1. C10H18 in P21/c, at a pressure of 0.5 GPa: TM calculated smallest direct gap 6.200 eV